With r²SCAN, we obtain for CoPd4 (I4/mmm) a maximum local magnetic moment of 2.28 μB, a magnetization of 0.52 T, an absolute value of the spin polarization at EF of 58 % and an E(lowest non-FM order) − E(FM) of 9 meV per magnetic atom.